Q: What does optB86b-vdW give for a bilayer heterojunction with a GaSe top layer and a polar CuBiP2Se6 bottom layer (polar layer strained into a √3×√3 on 1×1 coincidence cell at 30° rotation, its side without copper facing GaSe and its dipole pointing the opposite way) (remark: not checked against measurements; sensitive to the choice of valence shells)?
A: The interlayer E_bind is 19.47 meV/Å^2 and the interlayer separation measured between the facing planes of atoms is 3.190 angstrom.

Task: estimate the HSE result for lead replacing zirconium in m-zirconia (charge +1, spin 1/2, about C1 symmetry, nucleus: Pb with 7 O at 2.09 to 2.49 Å, part of the defect, 2.49 Å from the atom with the most spin) (remark: the isotropic part lacks core polarization).
Answer: ²⁰⁷Pb hyperfine tensor eigenvalue smallest in absolute value -453 MHz, principal ²⁰⁷Pb hyperfine coupling constant, middle by magnitude -458 MHz and lead-207 (²⁰⁷Pb) principal hyperfine value, largest in size -459 MHz

Q: What does DD-PBE0 on HSE06 geometries give for a zinc–fluorine defect pair (Zn_Ga–F_i) in wurtzite gallium nitride (charge -1, spin 1/2, about Cs symmetry, nucleus: Ga with 4 N at 1.89 to 1.96 Å, 1.89 Å from the atom with the most spin)?
A: The nuclear quadrupole coupling constant (NQCC) of gallium-69 is 18.8 MHz and the integrated spin magnetization in the atom's Voronoi volume is -0.002 electrons.

Q: What does RPBE give for WC in P-6m2 (WC-type structure, under a constant hydrostatic pressure of 4 GPa, in shear on (0001) along [1-100], other stresses relaxed, stress and strain counted from the hydrostatic state) (remark: not checked against measurements)?
A: The ideal shear strength τ_max (first peak of true stress vs. strain) is 34.4 GPa and the engineering shear strain γm corresponding to the stress maximum is 15.6 %.

Q: What does r2SCAN + T-matrix and Boltzmann transport give for titanium in an interstitial position in zinc-blende gallium arsenide (charge state +1, 3 unpaired electrons, free-carrier scattering neglected, defect concentration 1 × 10²⁰ cm⁻³, T = 300 K, RTA) (remark: this method missed its lab check on dopants that give free carriers; the defect's scattering is probably a little low; leaves out scattering by the defect's spin or reorientation)?
A: The frequency at which the cumulative κL reaches 50% of its total is 1.4 THz and the phonon MFP at 50% thermal conductivity accumulation is 290 nm.

Q: What does HSE give for F on O's site next to interstitial H in HfZrO4 in Pc (on the O site with 1 Hf + 2 Zr neighbours at a mean 2.11 Å, net spin 1 μB at charge -1 and 0 μB at charge -2) (remark: one charge is never the lowest (negative U); from an extrapolated curve; such values missed their lab check)?
A: The E(q = -2, Req of q = -1) − E(q = -2, Req of q = -2) is 2.15 eV.

Q: What does optB88-vdW on rev-vdW-DF2 geometries give for an ordered monolayer of the thiol C7H8S (R-SH → RS* + ½ H2, R = benzyl) on unmodified molybdenum (110) (areal density 3.58 nm⁻², 1-molecule supercell) (remark: not checked against measurements)?
A: The ΔE_rxn per molecule (vs uncoated surface + gas, negative if favourable) is -3.02 eV.

Task: estimate the harmonic transition-state theory on optB88-vdW//rev-vdW-DF2 result for H2(ad) → 2 H(ad) on Ir(211) (EtCp precoverage: 2.2 nm⁻²) (surface cell area 1.82 nm²) (remark: the same calculation in rev-vdW-DF2 missed its lab check on clean surfaces' barriers; the saddle is mainly another motion than the bond's breaking).
Answer: log10 k_fwd (s⁻¹) at 200 °C 10.2, log10 k_fwd (s⁻¹) at 300 °C 10.4, log10 k_fwd (s⁻¹) at 400 °C 10.5 and log10 kb (s⁻¹ per site, unit coverages) at 300 °C 2.6

Task: estimate the r2SCAN+rVV10 result for the etch step (*Si)Si(OH)3 + H2O(g) → *SiH + Si(OH)4(g) (H2O breaking the last Si-Si back bond; once the site has reacted with 2 H2O) on H-covered Si(110) with one adatom bound to each topmost Si (1.25 nm² surface cell) (remark: so low a frequency is only rough).
Answer: TS imaginary frequency (lower bound) 94 cm-1

Task: estimate the r2SCAN+rVV10 on rev-vdW-DF2 geometries result for an ordered monolayer of the carboxylic acid C13H23F3O2 (R-COOH → RCOO* + ½ H2, R = 12,12,12-trifluorododecyl) on unmodified tungsten (110) (areal density 4.72 nm⁻², 1-molecule supercell) (remark: not checked against measurements; a carboxylate has bent over, and binds through its carbon too).
Answer: ΔE_rxn per molecule (vs uncoated surface + gas, negative if favourable) -3.38 eV

Task: estimate the TASK result for O_i point defect near the interface of a-Al2O3 on a-SiO2 (on the amorphous SiO2 side of interface 1 at 5.6 Å, 1 O + 1 Si neighbours in the +1 state and 2 Si in the -2 state) (remark: one site in one model; not converged with the cell's size; the same calculation in HSE06 missed its lab check).
Answer: defect level (0/-2) above EV of a-Al2O3 2.59 eV

Task: estimate the GGA-PBEsol result for the band of the antisymmetric Hf-Cl stretch of Cl bonded to Hf (mixed with the skeletal bend at Hf bonded to two Cl and three O; 2 modes per cell) at the reacting site after the step O-HfCl3* + iPrOH → O-HfCl2(OiPr)* + HCl (earlier: HfCl4 binds at O-H and loses Cl as HCl) on hydroxylated α-cristobalite SiO2(101) (single silanols, 4.9 OH/nm²) (cell area 1.6 nm²) (remark: not checked against measurements; another conformer than in r2SCAN+rVV10; the product may have lower forms; less sure, as it couples to atoms that were held).
Answer: infrared intensity I⊥ (per cell, field perpendicular to the surface plane) 8.7 km/mol

Q: What does optB86b-vdW give for a bilayer of GaSe-type In2SSe (Se-In-In-S from the bottom) on GaSe-type In2SSe (S-In-In-Se from the bottom) in AbbA AccA stacking (stacking listed bottom to top, anions in uppercase) (remark: not checked against measurements; sensitive to the choice of valence shells)?
A: The energy relative to AbbA BaaB stacking is 81.51 meV per unit cell and the interlayer separation measured between the facing planes of atoms is 3.742 angstrom.

Task: estimate the HSE06 ΔSCF on r2SCAN+rVV10 geometries result for a Si atom (in Cl2HSi; bonded to H and 2 Cl, and to O of the surface) of reacted SiHCl3 (split into Cl2HSi (on O) and Cl (on Zn)) on fluorinated wurtzite ZnO(10-10), with 11.9 F per nm² (coverage 0.75 per nm²) (remark: not checked against measurements; the surface is metastable, as it has a lower form; other products may be lower).
Answer: Si 2p3/2 core-level binding energy shift ΔEB referenced to Si coordinated by H and 3 Cl in the free SiHCl3 molecule 0.10 eV

Q: What does r²SCAN give for W diffusion along the coincidence interface of Ru(0001) with Si-terminated 3C-SiC(111) (4:3 surface unit cells, twist angle 30°, in-plane strain in SiC of 1.4% and 1.4%) (remark: this method missed its lab check; an idealized interface)?
A: The energy change on segregation from the lowest-energy site in bulk Ru (negative if energetically favourable) is -0.33 eV.

Task: estimate the HSE result for C on O's site with added H near the interface of amorphous Al2O3 on bixbyite In2O3(001) (0.4 Å into the amorphous Al2O3 from interface 1) (remark: one site in one model; the passivant doesn't stay bonded at the defect).
Answer: spin-only total magnetic moment of the supercell, charge state +5 0.00 μ_B